At the HSE06 ΔSCF on r²SCAN+rVV10 geometries level, a C atom (in a molecule with no bond to the surface; bonded to 3 H and C; one of 2 alike) of intact adsorbed Hf(MeCp)2Me(OMe) on a-SiO2 (4.1 OH/nm²) (θ = 0.69 nm⁻²) (remark: not checked against measurements; one small patch, and a learned potential made the glass; the surface is metastable, as it has a lower form) shows a core-level C 1s binding-energy shift (relative to C bonded to 3 H and C in gaseous Hf(MeCp)2Me(OMe)) of -0.12 eV. According to r²SCAN ΔSCF on r²SCAN+rVV10 geometries, a C atom (in C2F3O2; bonded to 2 O and C) of reacted CF3COOH (split into C2F3O2 (on Al) and H (on O)) on pristine (0001) facet of α-phase Al2O3 (θ = 0.73 nm⁻²) (remark: not checked against measurements; other products may be lower; less sure, as electrons probably drifted into a level that the hole pulls down) has a ΔBE(C 1s) vs. C bonded to 2 O and C in CF3COOH(g) of -2.11 eV and a core-hole screening contribution to the C 1s binding energy shift with respect to C bound to 2 O and another C in gaseous CF3COOH of -1.73 eV. According to r²SCAN ΔSCF on r²SCAN+rVV10 geometries, a C atom (bonded to F and 2 C, and to Ru of the surface; C-F 1.38 Å, C-C 1.47 to 1.50 Å, C-surface Ru 2.15 Å) of intact adsorbed hexafluorobutadiene on bare Ru(0001) (coverage 0.99 per nm²) (remark: not checked against measurements) has a core-level C 1s binding-energy shift (relative to C bonded to 2 C and F in gaseous C4F6, after adding the adsorbate-free surface's work function) of -3.63 eV, an initial-state part of the C 1s shift (relative to C bonded to 2 C and F in gaseous C4F6, after adding the adsorbate-free surface's work function) of -0.25 eV and a final-state (screening) part of the C 1s shift (relative to C bonded to 2 C and F in gaseous C4F6, after adding the adsorbate-free surface's work function) of -3.38 eV. At the HSE06 ΔSCF on r²SCAN+rVV10 geometries level, a C atom (bonded to H, O and 2 C) of intact adsorbed AlMe2(OiPr) on HfO2(-111) (monoclinic, hydroxylated, 2.3 terminal OH nm⁻² + 2.3 bridging OH nm⁻²) (θ = 0.76 nm⁻²) (remark: not checked against measurements) shows a C 1s binding energy shift relative to C bonded to H, O and 2 C in gas-phase AlMe2(OiPr) of -0.83 eV.